Calculated properties

Task: estimate the r²SCAN+rVV10 result for the reaction Ge2H6(g) → Ge2H5* + H* (dissociative adsorption) at the two atoms of one dimer (bare Ge and bare Ge) on clean Si(001)-2×1 (2.36 nm² cell).
Answer: zero-point vibrational contribution to the activation energy out of the adsorbed precursor state -0.06 eV, ZPE(TS) − ZPE(separated reactants) -0.06 eV, ZPE shift of the initial-state adsorption energy (before reaction) 0.00 eV and ΔE$_{ZPE}$ of the product state, referenced to the separated reactants 0.01 eV